| formula | system | functional | remark | stable charge across the gap of Si [e] |
|---|---|---|---|---|
| a Si dangling bond (backed by two Si and one O) with added F near the interface of HfO2/SiO2 on Si(001) (model 2) | 0.6 Å into the Si from interface 4, the lower (001) face of Si against SiO2 | HISS | one site in one model; shallow levels aren't counted; a lower structure may be missing | 0.00 |
| SiO2/Si(001) interface | Si dangling bond (backed by three Si, a model of the Pb1 centre) with added Br near the interface, 0.7 Å into the Si from interface 2 | HISS | one site in one model; shallow levels aren't counted; a lower structure may be missing | 0.00 |
| •N=Si2 center near the interface of Si4O5N2 on Si(001) | 4.5 Å into the amorphous Si4O5N2 from interface 2 | HSE | one site in one model; shallow levels aren't counted | -1 |